compound  system  theory  remark  calculated band gap (counting any defect levels) [eV]
antipolar orthorhombic (Pbca) HfO2 with Ti on 6.25% of the cation sites  clamped to the polar phase's (111) plane at -2% biaxial strain, in its own lowest orientation, one quasi-random Hf30Ti2O64 cell  LDA  not checked against measurements  3.2